DFT results

With r2SCAN+U, we obtain for Y2NiRhO6 in P2_1/c a single-axis rms displacement u_rms (Y, 298 K) of 0.070 angstrom, a single-axis rms displacement u_rms (Ni, 298 K) of 0.064 angstrom, a single-axis rms displacement u_rms (Rh, 298 K) of 0.055 angstrom and a single-axis rms displacement u_rms (O, 298 K) of 0.077 angstrom. Calculations on Sr3Al4O9 in P-1 with r2SCAN meta-GGA yield a single-axis rms displacement u_rms (Sr, 298 K) of 0.087 angstrom, a single-axis rms displacement u_rms (Al, 298 K) of 0.075 angstrom and a single-axis rms displacement u_rms (O, 298 K) of 0.096 angstrom. With r2SCAN meta-GGA, we obtain for gamma-MoNi3 a single-axis rms displacement u_rms (Mo, 298 K) of 0.057 angstrom and a single-axis rms displacement u_rms (Ni, 298 K) of 0.065 angstrom. Calculations on LaAuO3 in Pbcm with r2SCAN meta-GGA yield a single-axis rms displacement u_rms (La, 298 K) of 0.072 angstrom, a single-axis rms displacement u_rms (Au, 298 K) of 0.068 angstrom and a single-axis rms displacement u_rms (O, 298 K) of 0.087 angstrom. Calculations on SrCuSF in P4/nmm with r2SCAN meta-GGA yield a single-axis rms displacement u_rms (Sr, 298 K) of 0.087 angstrom, a single-axis rms displacement u_rms (Cu, 298 K) of 0.143 angstrom, a single-axis rms displacement u_rms (S, 298 K) of 0.094 angstrom and a single-axis rms displacement u_rms (F, 298 K) of 0.096 angstrom. With r2SCAN meta-GGA, we obtain for BiB2O4(OH) in P31 a single-axis rms displacement u_rms (Bi, 298 K) of 0.091 angstrom, a single-axis rms displacement u_rms (H, 298 K) of 0.151 angstrom, a single-axis rms displacement u_rms (B, 298 K) of 0.076 angstrom and a single-axis rms displacement u_rms (O, 298 K) of 0.093 angstrom. With r2SCAN meta-GGA, we obtain for CdO in P63/mmc a single-axis rms displacement u_rms (Cd, 298 K) of 0.096 angstrom and a single-axis rms displacement u_rms (O, 298 K) of 0.100 angstrom. Calculations on Na3VF6 in P21/c with r2SCAN+U yield a single-axis rms displacement u_rms (Na, 298 K) of 0.129 angstrom, a single-axis rms displacement u_rms (V, 298 K) of 0.087 angstrom and a single-axis rms displacement u_rms (F, 298 K) of 0.130 angstrom. Calculations on AuRhS2 in C2/c with r2SCAN meta-GGA yield a single-axis rms displacement u_rms (Au, 298 K) of 0.106 angstrom, a single-axis rms displacement u_rms (Rh, 298 K) of 0.063 angstrom and a single-axis rms displacement u_rms (S, 298 K) of 0.072 angstrom. Calculations on PbZr3O4F6 in Fm-3m with r2SCAN meta-GGA yield a single-axis rms displacement u_rms (Pb, 298 K) of 0.102 angstrom, a single-axis rms displacement u_rms (Zr, 298 K) of 0.056 angstrom, a single-axis rms displacement u_rms (O, 298 K) of 0.071 angstrom and a single-axis rms displacement u_rms (F, 298 K) of 0.091 angstrom. Calculations on Ga7Te10 in R32 with r2SCAN+rVV10 yield a single-axis rms displacement u_rms (Ga, 298 K) of 0.118 angstrom and a single-axis rms displacement u_rms (Te, 298 K) of 0.123 angstrom. Calculations on sodium octahydrotriborate in Pmn2_1 with r2SCAN+rVV10 yield a single-axis rms displacement u_rms (Na, 298 K) of 0.199 angstrom, a single-axis rms displacement u_rms (B, 298 K) of 0.151 angstrom and a single-axis rms displacement u_rms (H, 298 K) of 0.218 angstrom.